Calculated properties

Calculations on Co2Os (No. 15) with PET-OMat-S (machine-learned potential) yield a bulk modulus of 245 GPa. Calculations on Fe (Fm-3m) with PET-OMat-S (machine-learned potential) yield a bulk modulus of 108 GPa. Measurements on Fe (bcc, Im-3m) find a bulk modulus of 172 GPa.